DFT results

r2SCAN meta-GGA gives LaSc2Rh [Pnma, No. 62] a shortest La–Rh distance of 2.67 angstrom and a shortest Sc–Rh distance of 2.68 angstrom.
r²SCAN+U gives NpO(PO4) [Pnma, No. 62] a shortest P–O distance of 1.53 angstrom and a shortest Np–O distance of 2.04 angstrom.
r²SCAN+rVV10 gives LaY2Sb [Cmcm, No. 63] a shortest Y–Sb distance of 3.14 angstrom and a shortest La–Sb distance of 3.34 angstrom.
r²SCAN+rVV10 predicts that TaSe3 (tantalum triselenide) [P2_1/m, No. 11] has a first-neighbor distance r(Se–Se) of 2.61 angstrom and a shortest Ta–Se distance of 2.62 angstrom.
r2SCAN meta-GGA gives Sc2S [P6_3mc, No. 186] a shortest Sc–S distance of 2.55 angstrom.
r2SCAN meta-GGA predicts that TiRhPdGe [I-4m2, No. 119] has a shortest Rh–Ge distance of 2.72 angstrom, a shortest Ti–Pd distance of 2.72 angstrom and a shortest Ti–Rh distance of 2.72 angstrom.
r2SCAN meta-GGA predicts that Ba4Ga2Al3 [C2/m] has a shortest Ga–Al distance of 2.67 angstrom, a first-neighbor distance r(Al–Al) of 2.72 angstrom and a shortest Ba–Ga distance of 3.43 angstrom.
r²SCAN+rVV10 gives C9H10AgClN6O4 [P-1, No. 2] a shortest C–H distance of 1.08 angstrom, a shortest C–N distance of 1.15 angstrom, a shortest O–Cl distance of 1.45 angstrom and a shortest Ag–N distance of 2.18 angstrom.
r2SCAN meta-GGA gives La2AgAuGe2 [P-6m2, No. 187] a shortest Ag–Ge distance of 2.61 angstrom, a shortest Au–Ge distance of 2.61 angstrom and a shortest La–Au distance of 3.31 angstrom.
r2SCAN meta-GGA gives Pd2PtB [Imm2, No. 44] a shortest Pt–B distance of 2.11 angstrom and a shortest Pd–B distance of 2.17 angstrom.
r2SCAN meta-GGA gives Cu5AuZnGa2 [Cmc21] a first-neighbor distance r(Cu–Cu) of 2.48 angstrom, a shortest Cu–Ga distance of 2.48 angstrom, a shortest Cu–Zn distance of 2.50 angstrom and a shortest Au–Ga distance of 2.57 angstrom.
r²SCAN+rVV10 predicts that Ba8BiSb3Br4 [R-3m, No. 166] has a shortest Ba–Sb distance of 3.41 angstrom, a shortest Ba–Bi distance of 3.44 angstrom and a shortest Ba–Br distance of 3.51 angstrom.
r²SCAN+rVV10 gives SrAgTaS4 [P2_1/m, No. 11] a shortest Ta–S distance of 2.27 angstrom, a shortest Ag–S distance of 2.55 angstrom and a shortest Sr–S distance of 2.95 angstrom.
r2SCAN meta-GGA predicts that SrAg4 [I4/mmm, No. 139] has a first-neighbor distance r(Ag–Ag) of 2.70 angstrom and a shortest Sr–Ag distance of 3.33 angstrom.
r2SCAN meta-GGA predicts that Ce2NbReN6 [P2_1/c, No. 14] has a shortest Re–N distance of 1.99 angstrom, a shortest Nb–N distance of 2.06 angstrom and a shortest Ce–N distance of 2.37 angstrom.
r2SCAN meta-GGA gives hexagonal pentamolybdenum trisilicide a shortest Mo–Si distance of 2.50 angstrom and a first-neighbor distance r(Mo–Mo) of 2.52 angstrom.